SevenNet-l3i5 (machine-learned potential) predicts that K2NaCsI4 (P2/m) has a lowest optical phonon at the zone centre (negative if imaginary) of 17.14 cm⁻¹. PET-OMat-S (machine-learned potential) predicts that AlGa3InAs5 (Imm2) has a lowest optical phonon at the zone centre (negative if imaginary) of 47.08 cm⁻¹, a mean lattice thermal conductivity at 300 K of 15.06 W/(m K) and a mean lattice thermal conductivity at 300 K with a single isotope of each element of 15.19 W/(m K). DFT-HSE06 predicts that GaInAsSb (P-4m2) has a lowest optical phonon at the zone centre (negative if imaginary) of 45.89 cm⁻¹. DFT-HSE06 predicts that Pt2NbTa (C2/m) ((001)-plane biaxial strain: +2.4%) has a lowest optical phonon at the zone centre (negative if imaginary) of 46.51 cm⁻¹. DFT-PBEsol predicts that Ga3InAsSb3 (Cm) has a lowest optical phonon at the zone centre (negative if imaginary) of 36.55 cm⁻¹. DFT (LDA) gives NiWTi2 (Fm-3m) a lowest optical phonon at the zone centre (negative if imaginary) of 193.3 cm⁻¹. rev-vdW-DF2 gives Hf2SiPTe2 (P-4m2) a lowest optical phonon at the zone centre (negative if imaginary) of 61.51 cm⁻¹. DFT-r2SCAN gives TlBaO6I (P312) a lowest optical phonon at the zone centre (negative if imaginary) of 60.68 cm⁻¹, a mean electronic relative permittivity of 3.521 and a long-wavelength refractive index (mean over directions) of 1.876.